{"compound": "Ti2CuAl2", "space_group": "R3m", "system": "uniaxially strained by +2% along [0001], zero transverse strain", "method": "EAM (force field)", "energy relative to the unstrained cell [meV/atom]": 2.536, "uniaxial stress, positive in tension [GPa]": 2.400}